C$_{14}$H$_{16}$FN$_5$O$_3$ (P$\bar{1}$)
functional: r²SCAN+rVV10
average electron effective mass: 4.00 m₀

Mn$_2$ZrF$_8$ (I$\bar{4}$)
functional: r²SCAN+U
average electron effective mass: 36.00 m₀

SbO2H5Cl6 (C2/c)
functional: r²SCAN+rVV10
average electron effective mass: 0.97 m₀

Cs$_2$Ge$_2$S$_5$ (C2/c)
functional: r²SCAN+rVV10
average electron effective mass: 1.00 m₀

RaSrMgWO$_6$ (F$\bar{4}$3m)
functional: DFT (r2SCAN)
average electron effective mass: 1.20 m₀

MnSn$_5$Br$_{12}$ (C2/m)
functional: r²SCAN+U+rVV10
average electron effective mass: 0.52 m₀

CsMnSb (P4/nmm)
functional: r²SCAN+rVV10
average electron effective mass: 0.49 m₀

Cs$_2$PdC$_2$ (P$\bar{3}$m1)
functional: DFT (r2SCAN)
average electron effective mass: 0.55 m₀

Ra$_2$LuO$_3$Cl (P4/nmm)
functional: DFT (r2SCAN)
average electron effective mass: 0.67 m₀

KInI2 (P4/mmm)
functional: r²SCAN+rVV10
average electron effective mass: 0.30 m₀

La$_3$InS$_6$ (P2$_1$2$_1$2)
functional: DFT (r2SCAN)
average electron effective mass: 0.68 m₀

BNH$_3$F$_3$ (Pbca)
functional: r²SCAN+rVV10
average electron effective mass: 0.62 m₀

K$_3$AsSe$_4$ (Pnma)
functional: r²SCAN+rVV10
average electron effective mass: 0.77 m₀

Li8IrO6 (R-3)
functional: DFT (r2SCAN)
average electron effective mass: 4.50 m₀

FrNiP3O9 (R32)
functional: r²SCAN+U
average electron effective mass: 28.00 m₀

SrAu$_2$F$_8$ (I$\bar{4}$)
functional: DFT (r2SCAN)
average electron effective mass: 15.00 m₀

RbSn$_2$VBr$_8$ (P$\bar{1}$)
functional: r²SCAN+U+rVV10
average electron effective mass: 9.10 m₀

TlCeSn$_2$Br$_8$ (P2/m)
functional: r²SCAN+U
average electron effective mass: 17.00 m₀

Tl$_2$FePd$_3$S$_6$ (P$\bar{3}$m1)
functional: DFT (r2SCAN)
average electron effective mass: 1.40 m₀

BrO₂RbS (Pmmn)
functional: r²SCAN+rVV10
average electron effective mass: 0.85 m₀

Ba$_3$MoO$_6$ (P2$_1$/c)
functional: DFT (r2SCAN)
average electron effective mass: 0.98 m₀

Tl$_2$Fe$_2$Br$_7$ (Cm)
functional: r²SCAN+U+rVV10
average electron effective mass: 14.00 m₀

Li$_2$Sn(OH)$_6$·2H$_2$O (P2$_1$/c)
functional: r²SCAN+rVV10
average electron effective mass: 0.52 m₀

C$_5$H$_{10}$N$_2$O$_5$ (C2/c)
functional: r²SCAN+rVV10
average electron effective mass: 5.00 m₀

Ca$_3$Ga$_2$P$_4$ (C2/c)
functional: DFT (r2SCAN)
average electron effective mass: 0.69 m₀

ScZr$_3$F$_{15}$ (R$\bar{3}$c)
functional: DFT (r2SCAN)
average electron effective mass: 7.70 m₀

C$_{17}$H$_{16}$AgClN$_2$ (P$\bar{1}$)
functional: r²SCAN+rVV10
average electron effective mass: 1.80 m₀

HfTeS$_4$ (C2/m)
functional: r²SCAN+rVV10
average electron effective mass: 0.39 m₀

CaBi2S4 (Cmcm)
functional: r²SCAN+rVV10
average electron effective mass: 0.30 m₀

BaMo$_2$O$_3$(PO$_4$)(P$_2$O$_7$) (Cc)
functional: r²SCAN+U
average electron effective mass: 11.00 m₀

SnO (I4/m)
functional: r²SCAN+rVV10
average electron effective mass: 0.81 m₀

TlSmP$_2$Se$_6$ (P2$_1$)
functional: r²SCAN+rVV10
average electron effective mass: 1.30 m₀